[LAK ΔSCF on r2SCAN geometries] In-Ga-Zn oxide (amorphous, 2:3:1 metal atomic ratio), O atom (of those within 4 Å) whose 1s level changes most at an O vacancy holding one H (charge +1) (remark: not checked against measurements; a learned potential made the glass; without the cell's charged background, about 0.2 eV higher per unit of positive charge; some sites include a lasting rearrangement of the glass): core-level O 1s binding-energy shift (relative to its element's mean in the defect-free film, mean over 6 sites) = 0.19 eV, core-level O 1s binding-energy shift (relative to its element's mean in the defect-free film, lowest of 6 sites) = -0.30 eV, core-level O 1s binding-energy shift (relative to its element's mean in the defect-free film, highest of 6 sites) = 0.69 eV
[r2SCAN+rVV10] fluorinated wurtzite ZnO(10-10), with 11.9 F per nm², Cl atom (in Cl3Hf; bonded to Hf, and to Zn of the surface) of reacted HfCl4 (split into Cl3Hf (on F, O and Zn) and Cl (on Zn)), coverage 0.75 per nm² (remark: the surface is metastable, as it has a lower form; other products may be lower): bond length Cl-Hf = 2.43 Å, bond length Cl-Zn (to the surface) = 2.45 Å, height above the adsorbate-free surface's top heavy atom = 0.2 Å
[HSE06 on r2SCAN geometries] low-density amorphous InGaZnO4 (5.24 g/cm³), O atom (bonded to 3 Zn; 2.96 Å from the defect) at an O vacancy holding one H (charge +1; as H on metal; the missing O was bonded to 1 In, 1 Ga and 1 Zn; nearest metals Zn at 1.8 Å, In at 2.0 Å, Ga at 2.8 Å, Zn at 3.0 Å and Zn at 3.3 Å) (remark: such values missed their lab check; a learned potential made the glass; the structure isn't a minimum in HSE06; the sign means little, as η is near 1): quadrupole coupling C_Q of ¹⁷O = 3.28 MHz
[PBEsol on rescaled r2SCAN geometries] an extra F atom in amorphous W2N, mean over cells, without zero-point energy (remark: not checked against measurements; a cell of the glass isn't fully settled; leaves out a cell with no converged saddle; for H in metallic glasses such barriers are mostly above the measured ones; a learned potential made the glass): activation energy of permeation (per atom, from F2 gas) = 0.08 eV
[HSE06 (partly with r2SCAN force constants) + T-matrix and Boltzmann transport] 3C-carborundum, aluminum interstitial defect, charge +3, no free-carrier scattering, 1e20 defects/cm³ (remark: the same calculation in r2SCAN missed its lab check on dopants that give free carriers; the defect's scattering is probably a little low): mean phonon-defect scattering rate from the force-constant change alone (2 THz) = 0.066 ns⁻¹, mean phonon-defect scattering rate from the force-constant change alone (3 THz) = 0.40 ns⁻¹, mean phonon-defect scattering rate from the force-constant change alone (4 THz) = 1.5 ns⁻¹, mean phonon-defect scattering rate from the force-constant change alone (6 THz) = 10 ns⁻¹, mean phonon-defect scattering rate from the force-constant change alone (8 THz) = 71 ns⁻¹, mean phonon-defect scattering rate from the force-constant change alone (12 THz) = 190 ns⁻¹
[rev-vdW-DF2] a single H adatom on bare TiN(111), ending in Ti (remark: the program warned about an electronic state): distance to the nearest Ti atom (at the easiest hop's saddle) = 1.92 Å, height above the clean surface's outermost atom (at the easiest hop's saddle) = 1.22 Å, Bader charge (at the easiest hop's saddle) = -0.64 e, magnitude of its Hirshfeld spin moment (at the easiest hop's saddle) = 0.02 μB
[harmonic transition-state theory on optB88-vdW//rev-vdW-DF2] CH2CHCHCHCHCHCC* dissociation into CHCHCHCC* and CH2CHCH* on Cu(111) (remark: the same calculation in rev-vdW-DF2 missed its lab check on barriers): log10 of the forward rate constant in s⁻¹ (200 °C) = -5.8, log10 of the forward rate constant in s⁻¹ (300 °C) = -2.6, log10 of the forward rate constant in s⁻¹ (400 °C) = -0.4, log10 of the backward rate constant in s⁻¹ (300 °C, per site at unit coverages) = 10.1
[scalar-relativistic r2SCAN] isolated Al⁰–Au⁰ atom pair, lowest electronic state found, relative to the separate atoms (remark: not checked against measurements): interaction energy (2 Å apart) = -2.742 eV
[r2SCAN+rVV10] AlMe2Cl adsorbed on Si(111), with one OH on each top Si atom, coverage 0.87 per nm², intact (remark: an idealized termination): vacuum level shift on adsorption = 0.66 eV
[r2SCAN+rVV10//rev-vdW-DF2] nickelphosphide (trinickel phosphide) (remark: not checked against measurements): energy of formation (from solid Ni and black phosphorus) = -0.45 eV/atom
[ωB97M-V//ωB97X-D3(BJ)] I loss from InBrI⁺ to give InBr⁺ in the gas phase (remark: not checked against measurements): dissociation energy at 0 K = 2.46 eV
[HISS] O vacancy that has trapped two H in amorphous In–Ga–Zn oxide of composition In:Ga:Zn = 3:1:2 (remark: a learned potential made the glass; not checked against measurements; in r2SCAN it would probably ionise first at some sites; a larger cell would probably lower r2SCAN's barrier at most sites): standard deviation over sites of the lowest single-hop barrier (charge 0, from two H on metals to H2) = 0.24 eV
[r2SCAN on r2SCAN+rVV10 geometries] gaseous 1-dimethylamino-2-methyl-2-propanol (Hdmamp), N atom (bonded to 3 C), isolated molecule: Bader charge of N (ground state) = -1.13 e, Bader charge of N (with the core hole, counting its charge) = -1.14 e
[LAK on r2SCAN geometries] InAs (F-43m) at a substitutional Cd doping level of 2.8×10²⁰ cm⁻³ (In-site dopant fraction x = 1.56%), periodic array of neutral dopants, at the undoped r2SCAN+rVV10 lattice, no spin-orbit coupling (remark: not checked against measurements): band velocity relative to the undoped band's (corrected for the array's band folding, at the Fermi surface) = 0.97, spectral weight kept by the unfolded band (at the Fermi surface) = 93 %, share of the band on Cd (at the Fermi surface) = 1.8 %, share of the band on the replaced atom before doping (at the Fermi surface) = 0.4 %
[r2SCAN with half a core hole] In-Ga-Zn oxide (amorphous, 4:2:3 metal atomic ratio), O atom (neighbours Ga at 1.96 Å (which has 5 O), Ga at 2.10 Å (5 O), In at 2.22 Å (6 O)), defect-free, quenched sample 1, 1 eV broadening, energy scale calibrated to ZnO's measured peak (remark: not checked against measurements; a learned potential made the glass): peak cross-section of the O K-edge absorption (1st of 3 peaks) = 1.24 Mb, peak cross-section of the O K-edge absorption (2nd of 3 peaks) = 1.02 Mb, peak cross-section of the O K-edge absorption (3rd of 3 peaks) = 0.79 Mb
[ωB97M-V/SMD//B3LYP-D4] intermediate in the aqueous cleavage of the Si-H bond of Si(OSiH3)(SiH3)2-H (a cluster model of silicon's native oxide) by OH⁻, 3 further explicit waters, etchant at 1 mol/L, associative path; at this point: adduct: Si-H Wiberg bond order (bond to the leaving group) = 0.90, intrinsic atomic orbital charge on the central Si = 0.72 e, intrinsic atomic orbital charge on the leaving H = -0.17 e